DFT results

Task: estimate the r²SCAN result for SmPd5Au4 intermetallic (P4/m) (remark: 4f levels left out).
Answer: theoretical E_gap 0.00 eV

Q: What does DD-r2SCANH with spin-orbit coupling give for HgSnF6 (mercury tin fluoride) (R-3)?
A: The theoretical E_gap is 7.22 eV.

Task: estimate the HSE result for KCN3 (P1).
Answer: theoretical E_gap 5.37 eV

Task: estimate the r2SCAN+U result for KV4O9 (Pc).
Answer: theoretical E_gap 0.94 eV

Q: What does HSE give for CdTeO3 (Pbca)?
A: The theoretical E_gap is 3.54 eV.
Experimentally, CdTeO3 (phase not stated) has a band gap of 3.9 eV (direct).

Q: What does HSE give for CoSc3O6 (cobalt scandium oxide) (R-3)?
A: The theoretical E_gap is 4.55 eV.

Task: estimate the HSE result for NdLuF6 (neodymium lutetium fluoride) (Pmc21) (remark: 4f levels left out).
Answer: theoretical E_gap 9.77 eV

Q: What does r2SCANh give for PrNdW2N6 (P21/m) (remark: 4f levels left out)?
A: The theoretical E_gap is 2.77 eV.

Q: What does HSE give for wurtzite-stannite Cu2CdGeS4 (Pmn21)?
A: The theoretical E_gap is 1.68 eV.
Experimentally, Cu2CdGeS4 (Pmn21) has a band gap of 2.05 eV (orthorhombic).

Task: estimate the HSE result for BeWO4 (beryllium tungsten oxide) (F-43m).
Answer: theoretical E_gap 6.31 eV

Q: What does HSE06+D3 give for MoP2S2 (P3m1)?
A: The theoretical E_gap is 0.88 eV.

Task: estimate the TASK result for Ca2ZrSnN4 (calcium zirconium tin nitride) (R-3m).
Answer: theoretical E_gap 2.03 eV

Q: What does r2SCANh give for Au4SiO8 (I41/a)?
A: The theoretical E_gap is 1.34 eV.

Task: estimate the DD-r2SCANH result for Al2MgSiN4 (Pmn21).
Answer: theoretical E_gap 6.78 eV

Task: estimate the HSE result for Co4W2Ti2CaNaGeAs5 (Pm).
Answer: theoretical E_gap 0.00 eV

Q: What does DD-r2SCANH with spin-orbit coupling give for MgCdZn2Te4 (magnesium cadmium zinc telluride) (I-42m)?
A: The theoretical E_gap is 2.30 eV.